| Crystal | Symmetry | Case | Functional | Remark | Equilibrium activation energy of diffusion by W vacancies, from its most stable site (W-rich) [eV] | Equilibrium activation energy of diffusion by W vacancies, from its most stable site (C-rich) [eV] |
|---|---|---|---|---|---|---|
| ditungsten carbide (W$_2$C) | P$\bar{3}$1m | Cr impurity, element-rich limits at μ$_i$ = μ$_i$(pure element) or where a vacancy formation energy reaches zero, other compounds neglected | PBEsol on r2SCAN geometries | the same calculation in r2SCAN missed its lab check | 4.21 | 4.10 |